Computed values

| Compound | Symmetry | Case | Functional | Calculated E_gap [eV] | lab value |
|---|---|---|---|---|---|
| C₂H₄N₄ | P2₁/c, monoclinic | - | HSE06+D3(BJ) | 6.17 | - |
| C₉H₈ClNO₃ | P-1, triclinic | at 1.5 GPa | HSE06+D3 | 4.12 | - |
| GeTiSe₃ | R-3, rhombohedral | - | rev-vdW-DF2 | 0.00 | - |
| LuAg₄ | I4/m, tetragonal | - | WC+SOC | 0.00 | - |
| Ti₆Nb₃FeRu₂ | Cmmm, orthorhombic | -4.5% [100] uniaxial strain | HISS | 0.00 | - |
| Sr₂TaNO₃ | Immm, orthorhombic | at 8 GPa | GLLB-SC | 2.08 | - |
| MnSeTe | P3m1, trigonal | - | LDA | 0.00 | - |
| C4F12O5Sb2 | C2/c | at 2 GPa | DD-PBE0 | 9.06 | - |
| SnSi7C2Ge6 | R3m | +1.6% biaxial strain in the (0001) plane, other dimensions held | GFN1-xTB (tight binding) | 0.00 | - |
| selenium trioxide | Cmcm, orthorhombic | at 4 GPa | HSE06+D3 | 3.89 | - |
| Mg2GeO4 | I-42d | - | B3LYP | 5.47 | Mg2GeO4 (spinel, Fd-3m): optical gap = 5.1 eV (film, spectroscopic ellipsometry) |
| V₅Se₂S₂ | C2/m, monoclinic | under biaxial strain of +3.6% in the (001) plane | PBEsol | 0.00 | - |